DFT results

MgxZn1−xWO4 (x = 0.35) [P2/c, no. 13], random-alloy phase by r²SCAN -> energy of formation -2.32 eV per atom
Ba2OSe [Pmn21], N on Se's site, in the growth that favours it most by r²SCAN+rVV10 with HSE06 band edges -> formation energy with Fermi level in mid gap 1.08 eV